Calculated properties

bare Si(001)-2×1 surface, reaction P (adatom) + Si (top layer) → P (top layer) + Si (adatom) (incorporation of an adatom), 2.36 nm² simulation cell; r²SCAN+rVV10; d_avg(P–host) for the P adatom's bonds 2.28 angstrom; mean P-host bond distance (P in the surface layer) 2.30 angstrom
H-covered (0001) surface of 4H-SiC, neutral P atom on Si's site, 0.98 nm² simulation cell; r²SCAN+rVV10; average distance from the phosphorus atom in the uppermost atomic layer to the host atoms bonded to it 1.80 angstrom; average bond distance ⟨r⟩ to the surrounding host atoms for P in the third atomic plane 1.81 angstrom; mean length of the P atom's bonds to the host (in the fifth atomic layer) 1.82 Å; mean length of the P atom's bonds to the host (in the top atomic layer, without that site's H) 1.89 Å
H-covered diamond(001)-2×1, neutral P atom on C's site, 1.01 nm² simulation cell; r²SCAN+rVV10 (remark: a carrier lies partly on the slab's underside; its electronic state is in doubt); mean length of the P atom's bonds to the host (in the third atomic layer (between the dimer rows)) 1.73 Å; mean length of the P atom's bonds to the host (in the third atomic layer (under a dimer row)) 1.70 Å; mean length of the P atom's bonds to the host (in the fourth atomic layer (between the dimer rows)) 1.72 Å; mean length of the P atom's bonds to the host (in the fourth atomic layer (under a dimer row)) 1.67 Å; average P–host bond length for P in the sixth atomic layer 1.69 angstrom; mean length of the P atom's bonds to the host (in the ninth atomic layer) 1.69 Å
bare Ge(001)-2×1 surface, neutral P atom on Ge's site, 1.28 nm² simulation cell; r²SCAN+rVV10; average distance from the phosphorus atom in the uppermost atomic layer to the host atoms bonded to it 2.38 angstrom; mean P–host bond length with P one atomic layer below the topmost layer 2.42 angstrom; mean length of the P atom's bonds to the host (in the third atomic layer (between the dimer rows)) 2.44 Å; mean length of the P atom's bonds to the host (in the third atomic layer (under a dimer row)) 2.38 Å; mean length of the P atom's bonds to the host (in the fourth atomic layer (between the dimer rows)) 2.44 Å; mean length of the P atom's bonds to the host (in the fourth atomic layer (under a dimer row)) 2.39 Å
bare c(4×4)β-reconstructed GaAs(001) surface, neutral P atom on As's site, 1.28 nm² simulation cell; r²SCAN+rVV10; average distance from the phosphorus atom in the uppermost atomic layer to the host atoms bonded to it 2.40 angstrom; mean length of the P atom's bonds to the host (in the second atomic layer (a fourfold site next to two anions)) 2.41 Å; mean length of the P atom's bonds to the host (in the second atomic layer (a threefold site next to one anion)) 2.36 Å; mean length of the P atom's bonds to the host (in the fourth atomic layer) 2.34 Å; average P–host bond length for P in the sixth atomic layer 2.38 angstrom; mean length of the P atom's bonds to the host (in the eighth atomic layer) 2.38 Å